According to AM05, MgYScCo2 (I-4m2) (remark: doubtful: it includes the strain energy of another functional's geometry) has an E_f of -0.04 eV/atom.
At the RPA@r2SCAN level, Y₂C electride shows an E_f of -0.45 eV/atom.
At the r2SCAN level, La₄PtIn₃ (Pmm2, orthorhombic) shows an E_f of -0.74 eV/atom.
According to PBEsol, CaBi2S4 (Cmcm) has an E_f of -0.88 eV/atom.
According to HSE06, BaO (P63mc) (remark: doubtful: it includes the strain energy of another functional's geometry) has an E_f of -2.48 eV/atom. When BaO (Fm-3m) is measured, the formation enthalpy is -2.84 eV/atom (298.15 K).
According to LDA, AuAlS₂ (I4/mcm, tetragonal) (remark: doubtful: it includes the strain energy of another functional's geometry) has an E_f of -0.61 eV/atom.
At the r2SCAN level, ZrTaNb2N4 (P4mm) shows an E_f of -1.30 eV/atom.
At the r2SCAN level, Ba₂PbSrO₄ (P4/mmm, tetragonal) shows an E_f of -2.38 eV/atom.
At the HSE06 level, LaMn₂O₆ (P3̄1m, trigonal) shows an E_f of -2.01 eV/atom.
According to PBEsol+D3(BJ), Ba2AgAu4Sb3 (P-4m2) has an E_f of -0.59 eV/atom.
At the HSE06 level, TaSi₂CGe₂ (Imm2, orthorhombic) shows an E_f of 0.31 eV/atom.
According to PBEsol, ordered InP₀.₂₅Sb₀.₇₅ (R3m, rhombohedral) has an E_f of -0.07 eV/atom.
According to LAK, WCo2 (Cmcm) (remark: doubtful: it includes the strain energy of another functional's geometry) has an E_f of 0.48 eV/atom.
According to r2SCAN, TaPbP (P4/nmm, tetragonal) has an E_f of 0.36 eV/atom.
According to MACE-MPA-0+D3(BJ) (machine-learned potential), Y₂ScInN₄ (Pmm2, orthorhombic) has an E_f of -1.41 eV/atom.
At the LDA level, InGa₂BAs₄ (Cm, monoclinic) (remark: doubtful: it includes the strain energy of another functional's geometry) shows an E_f of -0.06 eV/atom.
At the PET-OMAD-S (machine-learned potential) level, Si₄CGe₃ (P3m1, trigonal) shows an E_f of 0.25 eV/atom.
At the TPSS level, LuNbO4 (Pban) (remark: doubtful: it includes the strain energy of another functional's geometry) shows an E_f of -3.19 eV/atom.
According to LDA, CsLuS₂ (P6₃/mmc, hexagonal) (remark: doubtful: it includes the strain energy of another functional's geometry) has an E_f of -1.95 eV/atom.
At the r2SCAN level, KRbLaSbSe₄ (P2/m, monoclinic) shows an E_f of -1.42 eV/atom.
At the LAK level, Ga₄Al₂N₃As₃ (P4̄m2, tetragonal) (remark: doubtful: it includes the strain energy of another functional's geometry) shows an E_f of -0.35 eV/atom.
According to RPA@PBEsol, VCu₃ (Pm3̄m, cubic) (remark: doubtful: it includes the strain energy of another functional's geometry) has an E_f of 0.24 eV/atom.
According to PBEsol, AuCuGa₂Te₃Se (Cm, monoclinic) has an E_f of -0.23 eV/atom.
According to PBEsol+D3(BJ), CsNO₂ (Cm, monoclinic) has an E_f of -1.19 eV/atom. When CsNO2 (Pm-3m) is measured, the formation enthalpy is -85 kcal/mol (298 K).